Simulation summary

With r2SCAN, we obtain for Al [Fm-3m] (strained along the (111) plane normal, no lateral cell relaxation) (remark: past the first instability in r2SCAN) a distance between the Al-Al neighbours that the load stretches most (at 18% tensile strain) of 3.167 Å, a distance between the Al-Al neighbours that the load stretches most (at 21% tensile strain) of 3.227 Å, a distance between the Al-Al neighbours that the load stretches most (at 24% tensile strain) of 3.287 Å and a distance between the Al-Al neighbours that the load stretches most (at 27% tensile strain) of 3.347 Å.